[RPA@r²SCAN] hexagonal cobalt disilicide in P6/mmm, no. 191: energy relative to the I4/mcm structure = 690.0 meV/atom
[LDA] 1T-SnSe2 in P-3m1: energy relative to the I4/mcm structure = -110.0 meV/atom
[HSE03] TlSe-type InGaSe2, initially P4/ncc (remark: doubtful: it includes the strain energy of another functional's geometry): energy relative to the I4/mcm structure = -31.80 meV/atom
[HSE06] orthorhombic Al1 In1 S2 in Ima2, no. 46 (remark: doubtful: it includes the strain energy of another functional's geometry): energy relative to the I4/mcm structure = 65.78 meV/atom